Task: estimate the ωB97M-V result for the gas-phase reaction Mo(thd)3 + NH3 → Mo(NH2)(thd)2 + Hthd (thd: 2,2,6,6-tetramethyl-3,5-heptanedionato).
Answer: absolute value of the TS imaginary frequency 546 cm^-1, d(N-H) of the breaking bond in the transition state 1.488 Å, d(Mo-O) of the breaking bond in the transition state 2.177 Å, length of the incipient O-H bond at the first-order saddle point 1.066 Å and length of the incipient Mo-N bond at the first-order saddle point 2.121 Å

Q: What does PBE0-D3(BJ) give for the gas-phase reaction CH2CCHNH2 → CHCCHNH + H2?
A: The transition-state imaginary frequency, given as a positive number is 1228 cm^-1, the C–H distance in the transition state, breaking bond is 1.581 Å, the N–H distance in the transition state, breaking bond is 1.489 Å and the length of the forming H-H bond at the TS is 0.92 Å.

Q: What does rev-vdW-DF2 give for MoN(CO)2(ad) → Mo(CO)2(ad) + N(ad) on β-Mo2N(001) (Mo/N-terminated)?
A: The modulus of the imaginary harmonic frequency of the transition structure on a rigid slab is 178 cm^-1 and the net Bader charge of the adsorbate at the transition state is -1.77 e.

Task: estimate the rev-vdW-DF2 result for the reaction Pt(CH3)2(Cp)* → Pt(CH3)(Cp)* + CH3* on Si-terminated PtSi(011) (axes b < a < c).
Answer: modulus of the imaginary harmonic frequency of the transition structure on a rigid slab 140 cm^-1 and net Bader charge of the adsorbate at the transition state -1.43 e